Calculated properties

[PBEsol] Cu diffusion in bulk fcc Ir (remark: the same calculation in r2SCAN missed its lab check): substitutional Cu energy relative to the most stable Cu site there = 0.00 eV, energy of the Cu–vacancy pair on the Ir lattice sites above the Cu ground-state configuration there = 1.90 eV